Calculated properties

aqueous reaction with reactants NH$_{3}$ and SiCl(SiH$_{3}$)$_{3}$ and products HCl and Si(NH$_{2}$)(SiH$_{3}$)$_{3}$, undissociated molecules at 1 mol/L in pure water, no explicit solvent / r2SCAN-D4/SMD//B3LYP-D4 (remark: checked against only a few measurements) / Gibbs energy of reaction at 25 °C: 57.2 kJ/mol
the aqueous reaction SiHF3 + H2O → SiF3(OH) + H2, undissociated molecules at 1 mol/L in pure water, no explicit solvent / r2SCAN-D4/SMD//B3LYP-D4 (remark: checked against only a few measurements) / Gibbs energy of reaction at 25 °C: -93.1 kJ/mol
Si(NH$_{2}$)$_{3}$(NHSi(NH$_{2}$)$_{3}$) + H$_{2}$O → Si(NH$_{2}$)$_{4}$ + Si(OH)(NH$_{2}$)$_{3}$ (in water), undissociated molecules at 1 mol/L in pure water, no explicit solvent / PBE0-D3(BJ)/SMD//B3LYP-D4 (remark: checked against only a few measurements) / Gibbs energy of reaction at 25 °C: -40.4 kJ/mol
aqueous reaction with reactants HF and Si(OH)$_{2}$(OSiH$_{3}$)(CH$_{2}$CH$_{2}$CH$_{2}$NH$_{2}$) and products SiF(OH)$_{2}$(CH$_{2}$CH$_{2}$CH$_{2}$NH$_{2}$) and SiH$_{3}$(OH), undissociated molecules at 1 mol/L in pure water, no explicit solvent / LC-ωPBE-D3(BJ)/SMD//B3LYP-D4 (remark: checked against only a few measurements; the continuum hydrates HF too weakly) / Gibbs energy of reaction at 25 °C: -24.5 kJ/mol
aqueous reaction with reactants CH$_{3}$C(O)OOH and GeH(GeH$_{3}$)$_{3}$ and products CH$_{3}$COOH and GeH(GeH$_{3}$)$_{2}$(OGeH$_{3}$), undissociated molecules at 1 mol/L in pure water, no explicit solvent / ωB97M-V/C-PCM//B3LYP-D4 (remark: checked against only a few measurements) / Gibbs energy of reaction at 25 °C: -329.8 kJ/mol
aqueous reaction HF + [Si(OH)3(OB(OH)3)]⁻ → [B(OH)4]⁻ + SiF(OH)3, undissociated molecules at 1 mol/L in pure water, no explicit solvent / ωB97M-V/SMD//B3LYP-D4 (remark: ωB97M-V favors borates' fluorination far too much, to judge by measurements; the continuum hydrates HF too weakly; continuum solvation is poor at so high a charge) / Gibbs energy of reaction at 25 °C: -22.9 kJ/mol / electronic energy of reaction: -8.0 kJ/mol
aqueous reaction with reactants HF and SiH$_{2}$(OH)(SiH$_{3}$) and products SiH$_{2}$F(SiH$_{3}$) and H$_{2}$O, undissociated molecules at 1 mol/L in pure water, no explicit solvent / DLPNO-CCSD(T)/CBS//B3LYP-D4 plus ωB97M-V/SMD solvation (remark: checked against only a few measurements; the continuum hydrates HF too weakly) / Gibbs energy of reaction at 25 °C: -31.8 kJ/mol
aqueous reaction with reactants HF and GeH(OH)(GeH$_{3}$)$_{2}$ and products H$_{2}$O and GeHF(GeH$_{3}$)$_{2}$, undissociated molecules at 1 mol/L in pure water, no explicit solvent / ωB97M-V/C-PCM//B3LYP-D4 (remark: checked against only a few measurements) / Gibbs energy of reaction at 25 °C: -29.6 kJ/mol
aqueous reaction with reactants NH$_{3}$ and SiF$_{2}$(OH)(OSiH$_{3}$) and products SiF$_{2}$(OH)(NH$_{2}$) and SiH$_{3}$(OH), undissociated molecules at 1 mol/L in pure water, no explicit solvent / ωB97M-V/C-PCM//B3LYP-D4 (remark: checked against only a few measurements) / Gibbs energy of reaction at 25 °C: 44.7 kJ/mol
aqueous reaction with reactants CH$_{3}$C(O)OOH and Si(OH)(SiH$_{3}$)$_{2}$(SnH$_{3}$) and products CH$_{3}$COOH and Si(OH)(SiH$_{3}$)(SnH$_{3}$)(OSiH$_{3}$), undissociated molecules at 1 mol/L in pure water, no explicit solvent / ωB97M-V/SMD//B3LYP-D4 (remark: checked against only a few measurements) / Gibbs energy of reaction at 25 °C: -518.4 kJ/mol / electronic energy of reaction: -526.4 kJ/mol
aqueous reaction with reactants H$_{2}$O and SiH(SiH$_{3}$)(OSiH$_{3}$)$_{2}$ and products SiH(OH)(OSiH$_{3}$)$_{2}$ and SiH$_{4}$, undissociated molecules at 1 mol/L in pure water, no explicit solvent / r2SCAN-D4/SMD//B3LYP-D4 (remark: checked against only a few measurements) / Gibbs energy of reaction at 25 °C: -126.8 kJ/mol
aqueous reaction with reactants H$_{2}$O$_{2}$ and SiH$_{2}$(GeH$_{3}$)$_{2}$ and products H$_{2}$O and SiH(OH)(GeH$_{3}$)$_{2}$, undissociated molecules at 1 mol/L in pure water, no explicit solvent / r2SCAN-D4/SMD//B3LYP-D4 (remark: checked against only a few measurements) / Gibbs energy of reaction at 25 °C: -398.2 kJ/mol
aqueous reaction with reactants NH$_{3}$ and Si(OH)(SiH$_{3}$)$_{3}$ and products Si(OH)(NH$_{2}$)(SiH$_{3}$)$_{2}$ and SiH$_{4}$, undissociated molecules at 1 mol/L in pure water, no explicit solvent / ωB97M-V/C-PCM//B3LYP-D4 (remark: checked against only a few measurements) / Gibbs energy of reaction at 25 °C: -59.6 kJ/mol
the aqueous reaction HF + SiF(NHSiH3)3 → SiF2(NHSiH3)2 + SiH3(NH2), undissociated molecules at 1 mol/L in pure water, no explicit solvent / ωB97M-V/C-PCM//B3LYP-D4 (remark: checked against only a few measurements) / Gibbs energy of reaction at 25 °C: -68.1 kJ/mol
aqueous reaction with reactants CH$_{3}$C(O)OOH and GeH$_{2}$F(GeH$_{3}$) and products CH$_{3}$COOH and GeHF(OH)(GeH$_{3}$), undissociated molecules at 1 mol/L in pure water, no explicit solvent / PBE0-D3(BJ)/SMD//B3LYP-D4 (remark: checked against only a few measurements) / Gibbs energy of reaction at 25 °C: -372.1 kJ/mol
the aqueous reaction NH2OH + Ge(OH)2(SiH3)2 → Ge(OH)2(ONH2)(SiH3) + SiH4, undissociated molecules at 1 mol/L in pure water, no explicit solvent / ωB97M-V/SMD//B3LYP-D4 (remark: checked against only a few measurements) / Gibbs energy of reaction at 25 °C: -34.9 kJ/mol / electronic energy of reaction: -29.3 kJ/mol
aqueous reaction with reactants Si(NH$_{2}$)$_{2}$(NHSiH$_{3}$)$_{2}$ and H$_{2}$O and products NH$_{3}$ and Si(OH)(NH$_{2}$)(NHSiH$_{3}$)$_{2}$, undissociated molecules at 1 mol/L in pure water, no explicit solvent / r2SCAN-D4/SMD//B3LYP-D4 (remark: checked against only a few measurements) / Gibbs energy of reaction at 25 °C: -51.9 kJ/mol
aqueous reaction with reactants HCl and SiF(OH)$_{2}$(OSiH$_{3}$) and products SiH$_{3}$(OH) and SiFCl(OH)$_{2}$, undissociated molecules at 1 mol/L in pure water, no explicit solvent / r2SCAN-D4/SMD//B3LYP-D4 (remark: checked against only a few measurements) / Gibbs energy of reaction at 25 °C: 18.5 kJ/mol
aqueous reaction with reactants CH$_{3}$C(O)OOH and Si(OH)(PH$_{2}$)(SiH$_{3}$)$_{2}$ and products CH$_{3}$COOH and Si(OH)(PH$_{2}$)(SiH$_{3}$)(OSiH$_{3}$), undissociated molecules at 1 mol/L in pure water, no explicit solvent / ωB97M-V/SMD//B3LYP-D4 (remark: checked against only a few measurements) / Gibbs energy of reaction at 25 °C: -528.7 kJ/mol / electronic energy of reaction: -535.6 kJ/mol
the aqueous reaction SiF3(SnH3) + H2O2 → SiF3(OSnH3) + H2O, undissociated molecules at 1 mol/L in pure water, no explicit solvent / PBE0-D3(BJ)/SMD//B3LYP-D4 (remark: checked against only a few measurements) / Gibbs energy of reaction at 25 °C: -454.5 kJ/mol
aqueous reaction with reactants HF and Si(OH)$_{2}$(CH$_{2}$Cl)(OSiH$_{3}$) and products SiH$_{3}$(OH) and SiF(OH)$_{2}$(CH$_{2}$Cl), undissociated molecules at 1 mol/L in pure water, no explicit solvent / DLPNO-CCSD(T)/CBS//B3LYP-D4 plus ωB97M-V/SMD solvation (remark: checked against only a few measurements; the continuum hydrates HF too weakly) / Gibbs energy of reaction at 25 °C: -24.9 kJ/mol
aqueous reaction with reactants HF and SiCl(OH)$_{2}$(OSiH$_{3}$) and products HCl and SiF(OH)$_{2}$(OSiH$_{3}$), undissociated molecules at 1 mol/L in pure water, no explicit solvent / DLPNO-CCSD(T)/CBS//B3LYP-D4 plus ωB97M-V/SMD solvation (remark: checked against only a few measurements; the continuum hydrates HF too weakly) / Gibbs energy of reaction at 25 °C: -45.8 kJ/mol
reaction in water with H$_{2}$O and Sn(OH)$_{3}$(OSnF(OH)$_{2}$) as reactants and SnF(OH)$_{3}$ and Sn(OH)$_{4}$ as products, undissociated molecules at 1 mol/L in pure water, no explicit solvent / DLPNO-CCSD(T)/CBS//B3LYP-D4 plus ωB97M-V/SMD solvation (remark: checked against only a few measurements) / Gibbs energy of reaction at 25 °C: -3.4 kJ/mol
aqueous reaction with reactants CH$_{3}$C(O)OOH and GeF$_{2}$(GeH$_{3}$)$_{2}$ and products CH$_{3}$COOH and GeF$_{2}$(GeH$_{3}$)(OGeH$_{3}$), undissociated molecules at 1 mol/L in pure water, no explicit solvent / PBE0-D3(BJ)/SMD//B3LYP-D4 (remark: checked against only a few measurements) / Gibbs energy of reaction at 25 °C: -360.0 kJ/mol
aqueous reaction with reactants Si(OH)$_{2}$(OSiH$_{3}$)(CH$_{2}$CH$_{2}$CH$_{3}$) and HF and products SiF(OH)$_{2}$(CH$_{2}$CH$_{2}$CH$_{3}$) and SiH$_{3}$(OH), undissociated molecules at 1 mol/L in pure water, no explicit solvent / LC-ωPBE-D3(BJ)/SMD//B3LYP-D4 (remark: checked against only a few measurements; the continuum hydrates HF too weakly) / Gibbs energy of reaction at 25 °C: -29.3 kJ/mol
aqueous reaction with reactants HF and SiCl(SiH$_{3}$)$_{3}$ and products HCl and SiF(SiH$_{3}$)$_{3}$, undissociated molecules at 1 mol/L in pure water, no explicit solvent / ωB97M-V/SMD//B3LYP-D4 (remark: checked against only a few measurements; the continuum hydrates HF too weakly) / Gibbs energy of reaction at 25 °C: -9.4 kJ/mol / electronic energy of reaction: -3.2 kJ/mol
aqueous reaction with reactants HF and Si(SiH$_{3}$)$_{2}$(OSiH$_{3}$)$_{2}$ and products SiF(SiH$_{3}$)(OSiH$_{3}$)$_{2}$ and SiH$_{4}$, undissociated molecules at 1 mol/L in pure water, no explicit solvent / ωB97M-V/SMD//B3LYP-D4 (remark: checked against only a few measurements; the continuum hydrates HF too weakly) / Gibbs energy of reaction at 25 °C: -164.1 kJ/mol / electronic energy of reaction: -157.4 kJ/mol
aqueous reaction H11N5Si3 (SMILES N[Si]1(N)N[SiH2]N[SiH2]N1) + H2O → Si(OH)(NH2)2(NHSiH2NHSiH2NH2), undissociated molecules at 1 mol/L in pure water, no explicit solvent / DLPNO-CCSD(T)/CBS//B3LYP-D4 plus ωB97M-V/SMD solvation (remark: checked against only a few measurements) / Gibbs energy of reaction at 25 °C: -25.9 kJ/mol
the aqueous reaction H2O + Si(OH)(CH2SiH3)3 → SiH3(CH3) + Si(OH)2(CH2SiH3)2, undissociated molecules at 1 mol/L in pure water, no explicit solvent / PBE0-D3(BJ)/SMD//B3LYP-D4 (remark: checked against only a few measurements) / Gibbs energy of reaction at 25 °C: -89.2 kJ/mol
aqueous process yielding P(O)(OH)$_{2}$(OGeH(GeH$_{3}$)$_{2}$) + H$_{2}$ from H$_{3}$PO$_{4}$ + GeH$_{2}$(GeH$_{3}$)$_{2}$, undissociated molecules at 1 mol/L in pure water, no explicit solvent / ωB97M-V/C-PCM//B3LYP-D4 (remark: checked against only a few measurements) / Gibbs energy of reaction at 25 °C: 1.6 kJ/mol
aqueous reaction with reactants SiF$_{2}$(SiH$_{3}$)$_{2}$ and H$_{2}$O$_{2}$ and products SiF$_{2}$(SiH$_{3}$)(OSiH$_{3}$) and H$_{2}$O, undissociated molecules at 1 mol/L in pure water, no explicit solvent / DLPNO-CCSD(T)/CBS//B3LYP-D4 plus ωB97M-V/SMD solvation (remark: checked against only a few measurements) / Gibbs energy of reaction at 25 °C: -560.7 kJ/mol
aqueous reaction with reactants HF and SiH(NH$_{2}$)$_{2}$(SiH$_{3}$) and products SiHF(NH$_{2}$)$_{2}$ and SiH$_{4}$, undissociated molecules at 1 mol/L in pure water, no explicit solvent / ωB97M-V/C-PCM//B3LYP-D4 (remark: checked against only a few measurements) / Gibbs energy of reaction at 25 °C: -169.6 kJ/mol